We ran r2SCAN ΔSCF on the P-Cd pair (P(In)–Cd(In)) in InP (indium monophosphide) (charge -1, atom: P with 3 In at 2.52 to 2.53 Å, 2.3 Å from the defect) (remark: such values missed their lab check, which had only other elements; one k-point can split like atoms by about 0.3 eV) and found that its P 2p BE shift vs. pristine crystal is -0.82 eV, its initial-state term of ΔEB(P 2p) (defective minus perfect crystal) is -0.82 eV and its screening contribution to the P 2p binding-energy shift with respect to the pristine crystal is 0.00 eV.
We ran hybrid DFT (HSE06) on an O vacancy with added H near the interface of orthorhombic Hf0.5Zr0.5O2(100) on amorphous SiO2 (1.9 Å into the amorphous SiO2 from interface 1) (remark: one site in one model; the passivant doesn't stay bonded at the defect) and found that its integrated spin density in charge state +3 is 0.00 Bohr magnetons, its shortest bond distance from the H atom, to a neighbouring O, charge state +3 is 0.976 Å and its IAO partial charge on H (charge state +3) is 0.43 e.
We ran RPBE//rev-vdW-DF2 on the reaction Ir(CH2CHCHCH2)(Cp)* → Ir(CH2CHCHCH2)* + (Cp)* on Ir(211) precovered with 7.7 NH per nm² (supercell area of 1.82 nm²) (remark: the reactant is unbound in this method, so this means little) and found that its reaction barrier measured from the adsorbed reactant is 2.08 eV.
We ran PBE0-D3(BJ)//ωB97X-D3(BJ) on the reactant complex of the gas-phase protolysis Ru(Me-amd)2(CO)2 + (CH3)2NNH2 → Ru(CH3N(CH3)NH)(Me-amd)(CO)2 + HMe-amd (singlet; HMe-amd: N,N'-dimethylacetamidine, Me-amd: N,N'-dimethylacetamidinate) (remark: not checked against measurements) and found that its enthalpy relative to the separated reactants at 298 K is -27.6 kJ mol⁻¹.
When a Hf atom (bonded to 8 O at 2.08 to 2.46 Å; 2.1 Å into the amorphous HfO2 from the SiO2/HfO2 interface nearest the channel's upper face) in a stack of HfO2/SiO2 on Si0.75Ge0.25(001) strained to Si is calculated with PBEsol ΔSCF on HSE06 geometries (remark: atoms' shifts narrowly missed their lab check; one small model of the interface; the alloy is an ordered stand-in; a final state kept from drawing electrons into an empty level; the frozen core made Hf's shifts 21% too large in test molecules), the Hf 4f core-level shift with respect to the mean binding energy in the a-HfO₂ interior is 0.33 eV, the Hf 4f binding-energy shift in the initial-state approximation, referenced to the mean line inside the amorphous HfO₂ layer is 0.33 eV and the screening contribution to the Hf 4f binding energy shift relative to the average in the amorphous HfO₂ interior is 0.00 eV.
When the second transition state in the aqueous cleavage of the Si-O bond of Si(OH)3-OAl(OH)2(H2O) (a cluster model of a silicate of Al) by HF with H3O⁺ (3 further explicit waters, etchant at 1 mol/L, its parts already together, associative path; at this point: 2 H transfers) is calculated with B3LYP-D4/C-PCM, the d(Si–O) for the bond to the leaving group is 1.715 Å and the imaginary frequency magnitude is 1141 cm^-1.
We ran optB88-vdW//rev-vdW-DF2 on adsorbed PCH₃ → adsorbed CH₃ + adsorbed P on η2-CuAl(001) with Al/Cu termination, lattice axes labelled so that b < c < a (remark: the same calculation in rev-vdW-DF2 missed its lab check) and found that its reaction barrier measured from the adsorbed reactant is 1.11 eV.
We ran r2SCAN on HSE06 geometries on the Si-Al pair (Si(Hf)–Al(Si)) in zircon-type hafnium(IV) silicate (charge 0, spin 1/2, about C1 symmetry, nucleus: Al with 4 O at 1.73 to 1.87 Å, part of the defect, 1.87 Å from the atom with the most spin) (remark: a lower, rearranged state exists; the isotropic part lacks core polarization) and found that its isotropic hyperfine parameter a for ²⁷Al is -12.6 MHz and its axial part b of the aluminum-27 hyperfine interaction (A∥ = A_iso + 2b) is 0.74 MHz.